Simulation summary

DFT (PBE) predicts that Na4B2O5 [C2/c] has a min. optical phonon freq. at Γ (imag. as negative) of 78.34 cm^-1, an average electronic part of the relative permittivity of 2.437 and an orientationally averaged refractive index in the long-wavelength limit of 1.561.
SevenNet-l3i5 (machine-learned potential) gives Pb2Sn2S3Se [Cm, no. 8] a min. optical phonon freq. at Γ (imag. as negative) of 20.60 cm^-1.
PET-MAD-S 1.6 (machine-learned potential) predicts that Mg2AgCd [Fm-3m] (at 2 GPa) has a min. optical phonon freq. at Γ (imag. as negative) of 88.06 cm^-1.
MACE-MPA-0 (machine-learned potential) predicts that Ga3P2As [P3m1, no. 156] has a min. optical phonon freq. at Γ (imag. as negative) of 65.56 cm^-1.
r²SCAN+D4 predicts that CsKS [F-43m] has a min. optical phonon freq. at Γ (imag. as negative) of 89.19 cm^-1.
CHGNet 0.3.0 (machine-learned potential) predicts that RuIr [P-6m2, no. 187] has a min. optical phonon freq. at Γ (imag. as negative) of 95.79 cm^-1.
PET-OMat-S (machine-learned potential) gives In2PAs [R-3m, no. 166] a min. optical phonon freq. at Γ (imag. as negative) of 39.37 cm^-1.
rVV10 gives α-molybdenum ditelluride a min. optical phonon freq. at Γ (imag. as negative) of 22.84 cm^-1.
SevenNet-0 (machine-learned potential) gives PbSi3 [R3m] (on the lattice of SnSi3) a min. optical phonon freq. at Γ (imag. as negative) of 46.14 cm^-1.
DFT (PBEsol) predicts that Si2GeSn [P-4m2, no. 115] (biaxially strained by +0.5% in the (110) plane) has a min. optical phonon freq. at Γ (imag. as negative) of 71.74 cm^-1.
MACE-MPA-0 (machine-learned potential) predicts that CsInSe [Cmcm, no. 63] has a min. optical phonon freq. at Γ (imag. as negative) of -72.95 cm^-1.
DFT-LDA gives InVN2Cl2 [Cm, no. 8] a min. optical phonon freq. at Γ (imag. as negative) of 66.44 cm^-1.
MACE-MPA-0+D3(BJ) (machine-learned potential) gives Hf2ZrSSe5 [P3m1, no. 156] (biaxially strained by -1.6% in the (0001) plane) a min. optical phonon freq. at Γ (imag. as negative) of 18.70 cm^-1.
PET-OMat-S (machine-learned potential) gives InGaAlSb3 [P3m1, no. 156] a min. optical phonon freq. at Γ (imag. as negative) of 33.06 cm^-1.
PET-OMat-S (machine-learned potential) predicts that Ba2NbTiO6 [P4/mmm] has a min. optical phonon freq. at Γ (imag. as negative) of -62.99 cm^-1.
PET-MAD-S 1.6 (machine-learned potential) predicts that antifluorite lithium oxide has a min. optical phonon freq. at Γ (imag. as negative) of 465.2 cm^-1.
MACE-MPA-0 (machine-learned potential) predicts that In6SiS [P-6m2, no. 187] has a min. optical phonon freq. at Γ (imag. as negative) of -55.01 cm^-1.
SevenNet-0 (machine-learned potential) gives YScLa2O6 [P-3m1, no. 164] a min. optical phonon freq. at Γ (imag. as negative) of -171.9 cm^-1.
PET-MAD-S 1.6 (machine-learned potential) gives LaPd2Ge2 [I4/mmm, no. 139] (pressurized to 2 GPa) a min. optical phonon freq. at Γ (imag. as negative) of 72.06 cm^-1.
DFT-LDA gives lithium indium oxide (LiInO2) [P4/nmm, no. 129] a min. optical phonon freq. at Γ (imag. as negative) of 62.19 cm^-1.
SevenNet-0 (machine-learned potential) predicts that Heusler FeCo2Ge has a min. optical phonon freq. at Γ (imag. as negative) of 71.75 cm^-1.
MACE-MPA-0 (machine-learned potential) predicts that NiRh2 [I4/mmm, no. 139] has a min. optical phonon freq. at Γ (imag. as negative) of 137.0 cm^-1.
DFT (PBE) gives hexagonal lithium potassium sulfate a min. optical phonon freq. at Γ (imag. as negative) of 44.62 cm^-1, an average electronic part of the relative permittivity of 2.217, an orientationally averaged refractive index in the long-wavelength limit of 1.489 and a Δn (ne − no) of 0.001. Experimentally, KLiSO4 (P63) has a refractive index of 1.4717 (at 589 nm, along c, 298 K) and a size of the birefringence of 0.0006 (II, at 546.1 nm).
PET-OMat-S (machine-learned potential) predicts that Nb3VB4 [Pm] has a min. optical phonon freq. at Γ (imag. as negative) of 205.9 cm^-1.
DFT (PBEsol) predicts that β-silicon carbide (biaxially strained by -2% in the (001) plane) has a min. optical phonon freq. at Γ (imag. as negative) of 806.2 cm^-1, an average electronic part of the relative permittivity of 7.017, an orientationally averaged refractive index in the long-wavelength limit of 2.649 and a Δn (ne − no) of 0.026. As measured, unstrained SiC (3C, F-43m) has an electronic permittivity of 6.52 (index squared extrapolated to zero photon energy, refractive index extrapolation). As measured, unstrained SiC (moissanite, P63mc) has a size of the birefringence of 0.043 (synthetic). As measured, unstrained SiC (β, F-43m) has a refractive index of 2.6264 (at 691 nm).
MACE-MPA-0 (machine-learned potential) predicts that Fe2Pb [P63/mmc] has a min. optical phonon freq. at Γ (imag. as negative) of -57.71 cm^-1.
r2SCAN meta-GGA gives In3GaNAs3 [Pmm2, no. 25] a min. optical phonon freq. at Γ (imag. as negative) of -65.79 cm^-1.
vdW-DF-cx predicts that 1T-platinum diselenide (pressurized to 3 GPa) has a min. optical phonon freq. at Γ (imag. as negative) of 171.9 cm^-1.
PET-OMat-S (machine-learned potential) gives barium sulfide (BaS) [P63/mmc, no. 194] a min. optical phonon freq. at Γ (imag. as negative) of 44.94 cm^-1.
DFT (PBE) predicts that FeCo2Pt [Fm-3m] has a min. optical phonon freq. at Γ (imag. as negative) of 164.2 cm^-1.
MACE-MPA-0 (machine-learned potential) predicts that RuNiAl2 [P4/mmm, no. 123] ([100]–[001] shear strain: +1.5%) has a min. optical phonon freq. at Γ (imag. as negative) of 150.6 cm^-1.
DFT (PBEsol) predicts that K2GeF6 [P-3m1] (remark: doubtful) has a min. optical phonon freq. at Γ (imag. as negative) of 80.57 cm^-1.